According to HSE06 on r2SCAN geometries, an O atom (neighbours Ga at 1.98 Å (which has 5 O), In at 2.19 Å (4 O), In at 2.21 Å (5 O), In at 2.23 Å (5 O); 2.47 Å from the defect) at an O vacancy holding two H (charge 0; as two H on metals; the missing O was bonded to 2 In and 1 Ga; nearest metals Ga at 1.8 Å, In at 2.3 Å, In at 2.4 Å, Ga at 3.2 Å and Ga at 3.4 Å) in amorphous InGaZnO4 of low density (5.24 g/cm³) (remark: such values missed their lab check; a learned potential made the glass) has a ¹⁷O NMR quadrupolar coupling parameter C_Q of 1.19 MHz and an asymmetry parameter of the nuclear quadrupole interaction of 0.61.